DFT results

Ni₂FeTaO₆ in R3, No. 146, S-for-O substitution (SO) (site 1 of 2), on 1 of 24 sublattice sites by r2SCAN → lattice constant a 5.111 Å, unit-cell edge length c 14.16 Å, avg. dopant–NN distance (4 neighbors) 2.251 Å, relative change in mean atomic volume 2.970 %
Zr₂AgAl₂(100) slab in P4/mbm, No. 127, 6.6 Å thick film by r2SCAN → work function 3.8 eV